Computed values

1. Ir2AuZn4 (space group Cmmm): DFT-PBEsol electron-phonon resistivity at 300 K 7.1 uOhm cm
2. AgPdSc (space group Cmcm), on the lattice of ScPdZn: DFT-r2SCAN electron-phonon resistivity at 300 K 17.8 uOhm cm
3. Ru2YCaSi2 (space group P4mm): DFT-PBEsol electron-phonon resistivity at 300 K 43.6 uOhm cm
4. NbSi (space group P213): DFT-r2SCAN electron-phonon resistivity at 300 K 32.7 uOhm cm
5. Ta3VW4 (space group P4/mmm): DFT-PBEsol electron-phonon resistivity at 300 K 6.8 uOhm cm
6. Ta2Al3 (space group Fdd2): DFT-PBEsol electron-phonon resistivity at 300 K 94.2 uOhm cm
7. Co2NiSi2 (space group P3m1): DFT-r2SCAN electron-phonon resistivity at 300 K 16.6 uOhm cm
8. Al3Pd (space group P2_1/m): DFT-r2SCAN electron-phonon resistivity at 300 K 11.9 uOhm cm
9. PtAgSb (space group F-43m), on the lattice of CuPtSb: DFT-r2SCAN (remark: doubtful) electron-phonon resistivity at 300 K 34.7 uOhm cm
10. PdZr2N (space group P6_3/mmc): DFT-PBEsol electron-phonon resistivity at 300 K 68.3 uOhm cm
11. CaY2Te3 (space group P-3m1): DFT-PBEsol electron-phonon resistivity at 300 K 56.7 uOhm cm
12. CuCaCN (space group P4/nmm): DFT-PBEsol electron-phonon resistivity at 300 K 32.5 uOhm cm
13. NiIrMo2 (space group Cmmm): DFT-PBEsol electron-phonon resistivity at 300 K 16.4 uOhm cm
14. Ti6InSn2 (space group P-62m): DFT-PBEsol electron-phonon resistivity at 300 K 71.2 uOhm cm
15. W3VCN3 (space group Amm2), on the lattice of NbW3CN3: DFT-r2SCAN electron-phonon resistivity at 300 K 28.5 uOhm cm
16. SrMg3 (space group Fm-3m): DFT-r2SCAN electron-phonon resistivity at 300 K 23.4 uOhm cm